AuBa2P (space group Fm-3m, No. 225) was studied in PBEsol, where its formation energy equals -0.89 eV per atom.